At the r2SCAN on HSE06 geometries level, interstitial O in InGaZnO4 (P2/m) (Ga and Zn ordered in rows, charge +1, spin 1/2, about Cs symmetry, nucleus: In with 6 O at 2.14 to 2.26 Å, 5.71 Å from the atom with the most spin, mean of 2 alike) (remark: the state is in doubt) shows a ¹¹⁵In nuclear quadrupole coupling constant of 188 MHz and an integrated spin magnetization in the atom's Voronoi volume of 0.000 electrons.
At the DD-PBE0 on HSE06 geometries level, N on O's site next to N on O's site in bixbyite In2O3 (Ia-3) (charge +1, spin 1/2, about C2 symmetry, nucleus: In with 5 O at 2.17 to 2.20 Å and 1 N at 2.28 Å, 2.28 Å from the atom with the most spin, mean of 2 alike) shows a ¹¹⁵In nuclear quadrupole coupling constant of 120 MHz and an integrated spin magnetization in the atom's Voronoi volume of 0.002 electrons.
At the PBEsol on HSE06 geometries level, In on Hf's site next to a vacancy of O in monoclinic HfO2 (P21/c) (charge -2, spin 1/2, on the O site with 3 Hf at a mean 2.08 Å, about C1 symmetry, nucleus: In with 3 O at 2.17 to 2.36 Å, part of the defect, 3.06 Å from the atom with the most spin) (remark: the sign means little, as η is near 1) shows a ¹¹⁵In nuclear quadrupole coupling constant of 205 MHz.